Calculated properties

Crystal  Space group  Functional  Result
Sr8AgSn2  C2/m  r²SCAN  field gradient Vzz (Ag) 4.15 ×10²¹ V/m²; field gradient's asymmetry (Ag) 0.84; field gradient Vzz (Sn) -5.23 ×10²¹ V/m²; field gradient's asymmetry (Sn) 0.81
MgPtZn11  C2/m  r²SCAN  field gradient Vzz (Pt) 7.87 ×10²¹ V/m²; field gradient's asymmetry (Pt) 0.24
Ga3Au2Mg8  Cmmm, No. 65  r²SCAN  field gradient Vzz (Au) 6.55 ×10²¹ V/m²; field gradient's asymmetry (Au) 0.34; quadrupole coupling size (Au) 86.7 MHz; highest NQR line (Au) 44.2 MHz
IrV9  C2/m, No. 12  r²SCAN  field gradient Vzz (Ir) 2.47 ×10²¹ V/m²; field gradient's asymmetry (Ir) 0.05; quadrupole coupling size (Ir) 48.8 MHz; highest NQR line (Ir) 24.4 MHz
Y3InS  Cmcm  r²SCAN+rVV10  field gradient Vzz (In) 14.0 ×10²¹ V/m²; field gradient's asymmetry (In) 0.47; quadrupole coupling size (In) 261 MHz; highest NQR line (In) 42.7 MHz; field gradient Vzz (S) 1.46 ×10²¹ V/m²; field gradient's asymmetry (S) 0.57
SrAuAl4  Cmcm  r²SCAN  field gradient Vzz (Au) -3.74 ×10²¹ V/m²; field gradient's asymmetry (Au) 0.63
Ga2Pt2Hf  Pmmn, No. 59  r²SCAN  field gradient Vzz (Hf) -7.97 ×10²¹ V/m²; field gradient's asymmetry (Hf) 0.17; quadrupole coupling size (Hf) 649 MHz; highest NQR line (Hf) 139 MHz
Ga2Cu2Pt  C2/m, No. 12  r²SCAN  field gradient Vzz (Pt) -8.78 ×10²¹ V/m²; field gradient's asymmetry (Pt) 0.56
Cu3PtNi2  R-3m, No. 166  r²SCAN  field gradient Vzz (Pt) 1.52 ×10²¹ V/m²; field gradient's asymmetry (Pt) 0.00
Ga5AuBa2  Cmcm, No. 63  r²SCAN  field gradient Vzz (Au) 51.0 ×10²¹ V/m²; field gradient's asymmetry (Au) 0.44; quadrupole coupling size (Au) 674 MHz; highest NQR line (Au) 348 MHz
RbCoOsP2  I-4m2  r²SCAN  field gradient Vzz (Co) -0.68 ×10²¹ V/m²
ZnAu2Sb  R-3m, No. 166  r²SCAN  field gradient Vzz (Au) 3.78 ×10²¹ V/m²; field gradient's asymmetry (Au) 0.00; quadrupole coupling size (Au) 50.0 MHz; highest NQR line (Au) 25.0 MHz
Au2PtPd9  P4/mmm, No. 123  r²SCAN  field gradient Vzz (Pt) 1.13 ×10²¹ V/m²; field gradient's asymmetry (Pt) 0.00; field gradient Vzz (Au) 1.16 ×10²¹ V/m²; field gradient's asymmetry (Au) 0.00; quadrupole coupling size (Au) 15.4 MHz; highest NQR line (Au) 7.68 MHz
GaIrNiTi  I-4m2, No. 119  r²SCAN  field gradient Vzz (Ir) -8.22 ×10²¹ V/m²; field gradient's asymmetry (Ir) 0.00; quadrupole coupling size (Ir) 162 MHz; highest NQR line (Ir) 81.1 MHz
Ga2AuLa5  I4/mcm, No. 140  r²SCAN  field gradient Vzz (Au) -8.23 ×10²¹ V/m²; field gradient's asymmetry (Au) 0.00; quadrupole coupling size (Au) 109 MHz; highest NQR line (Au) 54.4 MHz
Hg4BaCs  P6/mmm, No. 191  r²SCAN  field gradient Vzz (Hg) 24.4 ×10²¹ V/m²; field gradient's asymmetry (Hg) 0.00